- CaFeOSe in Pnma: r2SCAN shifted to the HSE06 gap direct absorption onset at α = 1 μm⁻¹ 3.10 eV, computed onset energy in excess of the band gap E_g 0.05 eV, direct absorption onset at α = 10 μm⁻¹ 3.31 eV, absorption coefficient at 589 nm from direct transitions 0.00 per μm, ideal solar cell efficiency η (thickness L = 0.5 μm, direct absorption) 3.3 %
- CoUO4 in Imma: r2SCAN+U C44 55.6 GPa, C55 18.1 GPa, C66 51.2 GPa
- YMoB4 in Pbam: DFT (r2SCAN) effective electron mass in the a direction 0.46 m_e, m_e*[001] 0.52 m_e, effective electron mass in the b direction 0.85 m_e
- La2Pt4GaSb3 in P-4m2: DFT (r2SCAN) unscreened Drude plasma energy 4.27 eV, lowest unscreened intraband plasma energy over electric-field directions 3.49 eV, lowest bulk plasmon energy 12.97 eV, solar absorptivity of the opaque material 47 %, VLT (10 nm film) 30 %, spectral width of the hyperbolic regime 0.00 eV
- Nd2WC2 in P42/mnm: DFT (r2SCAN) density of states at the Fermi level with spin-orbit coupling 0.44 per eV per atom
- Mg5In5Sn2 in C2/m: DFT (r2SCAN) unscreened Drude plasma energy 6.99 eV, lowest unscreened intraband plasma energy over electric-field directions 6.65 eV, lowest bulk plasmon energy 11.82 eV, LSPR quality factor −ε′/ε″ (λ = 633 nm) 1.1, solar absorptivity of the opaque material 16 %, VLT (10 nm film) 12 %
- Cs2MgU2Se6 in C2/m: r2SCAN+rVV10 Cs 5p PDOS per atom integrated over occupied states 6.0, DOS-weighted average of E − E_F over occupied Cs 5p states -9.40 eV, U 6d PDOS per atom integrated over occupied states 2.4, U 5f PDOS per atom integrated over occupied states 2.9, DOS-weighted average of E − E_F over occupied U 5f states -1.06 eV, Se 4p PDOS per atom integrated over occupied states 4.7
- Ca2AuGe3 in Fmmm: DFT (r2SCAN) spectral position of the reflectivity minimum 690 nm, dip reflectance 39 %
- HoTmO2(OH)2 in Pm: DFT (r2SCAN) (remark: 4f levels left out) computed electronic band gap 4.71 eV
- BaCuInF7 in C2/c: r2SCAN+U average QTAIM atomic volume of Ba 23.4 Å^3, average QTAIM atomic volume of Cu 9.8 Å^3, average QTAIM atomic volume of In 11.3 Å^3, average QTAIM atomic volume of F 13.9 Å^3
- Sc5TaIr6 in Immm: DFT (r2SCAN) spectral position of the reflectivity minimum 430 nm, dip reflectance 41 %
- Ca2CuGa3 in Pmm2: DFT (r2SCAN) average partial charge on calcium by Bader partitioning 1.37 e, average partial charge on copper by Bader partitioning -0.67 e, average partial charge on gallium by Bader partitioning -0.69 e